Simulation summary

Q: What does r2SCAN give for OsNF5 [P-1]?
A: The magnetic moment is 0.00 μB per atom.

Task: estimate the PBE result for Zn₂MnO₄ [Imma].
Answer: magnetic moment 0.00 μB per atom

Q: What does r2SCAN give for W2CoBeSi2 [Ama2]?
A: The magnetic moment is 0.00 μB per atom.

Task: estimate the r2SCAN result for LaReC₂ [Pnma].
Answer: magnetic moment 0.00 μB per atom